Compound; Space group; Method; Result
SmY3V4O16; C222, No. 21; r2SCAN; "dNN(V–O) 1.70 Å; dNN(Y–O) 2.29 Å; dNN(Sm–O) 2.36 Å"
CaMoB4; P6/mmm, No. 191; r2SCAN; "B–B nearest-neighbor distance 1.77 Å; dNN(Mo–B) 2.41 Å; dNN(Ca–B) 2.71 Å"